{"compound": "α-cristobalite SiO2(101) with 4.9 Q³ silanols/nm²", "system": "N atom (in C12H34N4Zr; bonded to 2 C and Zr; one of 2 alike) of reacted Zr(NEtMe)4 (turned into C12H34N4Zr (with H2 from the slab, on O)), coverage 0.61 per nm²", "method": "r2SCAN ΔSCF on r2SCAN+rVV10 geometries", "remark": "its lab check passed, but had no case like this; other products may be lower", "N 1s BE (vs. E_vac of the adsorbate-free surface, one-point calibration to experiment) [eV]": 403.65}